Simulation summary

BEEF-vdW gives B2Al2AsSb3 in Fmm2 a formation energy of 0.2 eV/atom.